Task: estimate the DFT-r2SCAN result for Ta in Im-3m (tensile loading in the [100] direction, uniaxial stress state).
Answer: bond length d of the most stretched Ta–Ta pair at a tensile strain of 0% 3.303 Å, bond length d of the most stretched Ta–Ta pair at a tensile strain of 1% 3.336 Å, bond length d of the most stretched Ta–Ta pair at a tensile strain of 2.5% 3.385 Å, bond length d of the most stretched Ta–Ta pair at a tensile strain of 5% 3.468 Å, bond length d of the most stretched Ta–Ta pair at a tensile strain of 7.5% 3.551 Å and bond length d of the most stretched Ta–Ta pair at a tensile strain of 10% 3.633 Å